Calculated properties

When MgSn4Se5 (C2/m) is calculated with r²SCAN+rVV10, the computed smallest direct gap is 0.31 eV. When tetragonal Ni₅Zn₂B₂As (P4/mbm, tetragonal) is calculated with DFT (r2SCAN), the computed E_g is 0.00 eV. We ran r²SCAN+rVV10 on rhombohedral Pb₆YTe₇ (R-3, rhombohedral) and found that its volume per atom is 34.1 Å^3/atom. We ran r²SCAN+rVV10 on Be2SnSiAs4 (C2) and found that its ΔH_f is -0.27 eV per atom. When rhombohedral Mg₂Ni₃Pt (R-3m, rhombohedral) is calculated with DFT (r2SCAN), the ΔH_f is -0.36 eV per atom. We ran RPBE on the (10-2) surface plane of monoclinic Ir₁₂Zn₁₂B (Cm, monoclinic) (slab: large) and found that its adsorption energy of atomic chlorine at the GGA-RPBE level is -1.59 eV, its OH adsorption energy using the revised PBE functional of Hammer, Hansen and Nørskov is -1.64 eV and its relative adsorption energy E_ad(Cl) − E_ad(OH) at the RPBE level is 0.06 eV. We ran HSEsol on hexagonal NaMo₃Se₃ (P6₃/m, hexagonal) and found that its computed E_g is 0.49 eV. When triclinic SrNi₅Co₂O₁₄ (P-1, triclinic) is calculated with r²SCAN+U, the magnetic moment is 0.00 Bohr magnetons per atom.